[r2SCAN meta-GGA] Ti4Ge3Si [P21/m]: minimum over directions of the r2SCAN phonon-limited resistivity ρ at 300 K = 29.81 micro-ohm cm
[r2SCAN meta-GGA] ScZnGe [No. 194]: minimum over directions of the r2SCAN phonon-limited resistivity ρ at 300 K = 25.92 micro-ohm cm
[r2SCAN meta-GGA] Y5SnTe4 [No. 87]: minimum over directions of the r2SCAN phonon-limited resistivity ρ at 300 K = 30.01 micro-ohm cm
[r2SCAN meta-GGA] Ti4BeN2 [No. 63]: minimum over directions of the r2SCAN phonon-limited resistivity ρ at 300 K = 21.64 micro-ohm cm
[r2SCAN meta-GGA] La3Os [No. 62]: minimum over directions of the r2SCAN phonon-limited resistivity ρ at 300 K = 491.05 micro-ohm cm, resistivity ratio of the least conductive to the most conductive direction at the r2SCAN level = 1.25, ρph(77 K) from Ziman's formula with r2SCAN = 131.4 micro-ohm cm, phonon-limited (1/ρ)(dρ/dT) at T = 300 K from r2SCAN = 0.337 % per K, electron transport lifetime τtr at 300 K (Drude model, r2SCAN) = 3.4 fs, ħω_p (r²SCAN) = 1.60 eV
[r2SCAN meta-GGA] YCu4P2 [No. 136]: minimum over directions of the r2SCAN phonon-limited resistivity ρ at 300 K = 16.16 micro-ohm cm
[r2SCAN meta-GGA] HgIn4Te3 [No. 13]: minimum over directions of the r2SCAN phonon-limited resistivity ρ at 300 K = 112.99 micro-ohm cm
[r2SCAN meta-GGA] ZrGeSi [No. 15]: minimum over directions of the r2SCAN phonon-limited resistivity ρ at 300 K = 13.65 micro-ohm cm, resistivity ratio of the least conductive to the most conductive direction at the r2SCAN level = 1.23, ρph(77 K) from Ziman's formula with r2SCAN = 1.90 micro-ohm cm, phonon-limited (1/ρ)(dρ/dT) at T = 300 K from r2SCAN = 0.377 % per K, electron transport lifetime τtr at 300 K (Drude model, r2SCAN) = 10.4 fs, ħω_p (r²SCAN) = 5.52 eV
[r2SCAN meta-GGA] Ni3RhSi4 [No. 6]: minimum over directions of the r2SCAN phonon-limited resistivity ρ at 300 K = 20.21 micro-ohm cm
[r2SCAN meta-GGA] Zr3ON [No. 148]: minimum over directions of the r2SCAN phonon-limited resistivity ρ at 300 K = 54.20 micro-ohm cm
[r2SCAN meta-GGA] Hf2Ge [No. 140]: minimum over directions of the r2SCAN phonon-limited resistivity ρ at 300 K = 13.51 micro-ohm cm
[r2SCAN meta-GGA] Tm2GaGe [P21/m]: minimum over directions of the r2SCAN phonon-limited resistivity ρ at 300 K = 17.00 micro-ohm cm
[r2SCAN meta-GGA] NdPt3B [No. 99]: minimum over directions of the r2SCAN phonon-limited resistivity ρ at 300 K = 7.92 micro-ohm cm
[r2SCAN meta-GGA] CuAl2-type Ta2Ni: minimum over directions of the r2SCAN phonon-limited resistivity ρ at 300 K = 30.17 micro-ohm cm, resistivity ratio of the least conductive to the most conductive direction at the r2SCAN level = 1.57, ρph(77 K) from Ziman's formula with r2SCAN = 6.84 micro-ohm cm, phonon-limited (1/ρ)(dρ/dT) at T = 300 K from r2SCAN = 0.357 % per K, electron transport lifetime τtr at 300 K (Drude model, r2SCAN) = 7.7 fs, ħω_p (r²SCAN) = 3.99 eV
[r2SCAN meta-GGA] Zr4GaN2 [No. 63]: minimum over directions of the r2SCAN phonon-limited resistivity ρ at 300 K = 20.03 micro-ohm cm
[r2SCAN meta-GGA] Mo3B2 [No. 127]: minimum over directions of the r2SCAN phonon-limited resistivity ρ at 300 K = 19.27 micro-ohm cm
[r2SCAN meta-GGA] Er4Ni3Ir [No. 25]: minimum over directions of the r2SCAN phonon-limited resistivity ρ at 300 K = 23.25 micro-ohm cm
[r2SCAN meta-GGA] LaIrAs [No. 109]: minimum over directions of the r2SCAN phonon-limited resistivity ρ at 300 K = 107.11 micro-ohm cm
[r2SCAN meta-GGA] C40 NbSi2 [No. 180]: minimum over directions of the r2SCAN phonon-limited resistivity ρ at 300 K = 21.36 micro-ohm cm, resistivity ratio of the least conductive to the most conductive direction at the r2SCAN level = 1.86, ρph(77 K) from Ziman's formula with r2SCAN = 2.49 micro-ohm cm, phonon-limited (1/ρ)(dρ/dT) at T = 300 K from r2SCAN = 0.411 % per K, electron transport lifetime τtr at 300 K (Drude model, r2SCAN) = 13.2 fs, ħω_p (r²SCAN) = 3.47 eV [experimental value: plasma energy 2.3 eV (optical)]
[r2SCAN meta-GGA] Mg2Ga5 [No. 139]: minimum over directions of the r2SCAN phonon-limited resistivity ρ at 300 K = 13.65 micro-ohm cm
[r2SCAN meta-GGA] Dy4Se3 [No. 166]: minimum over directions of the r2SCAN phonon-limited resistivity ρ at 300 K = 68.10 micro-ohm cm
[r2SCAN meta-GGA] Zr5TaN6 [C2/m]: minimum over directions of the r2SCAN phonon-limited resistivity ρ at 300 K = 27.22 micro-ohm cm
[r2SCAN meta-GGA] Sr6CuAg [No. 163]: minimum over directions of the r2SCAN phonon-limited resistivity ρ at 300 K = 62.61 micro-ohm cm
[r2SCAN meta-GGA] YPd4 [No. 74]: minimum over directions of the r2SCAN phonon-limited resistivity ρ at 300 K = 10.54 micro-ohm cm
[r2SCAN meta-GGA] HoPtAs [P63/mmc]: minimum over directions of the r2SCAN phonon-limited resistivity ρ at 300 K = 38.78 micro-ohm cm
[r2SCAN meta-GGA] ThRe2Si2 [No. 74]: minimum over directions of the r2SCAN phonon-limited resistivity ρ at 300 K = 32.17 micro-ohm cm
[r2SCAN meta-GGA] Sc3Se4 [No. 65]: minimum over directions of the r2SCAN phonon-limited resistivity ρ at 300 K = 26.78 micro-ohm cm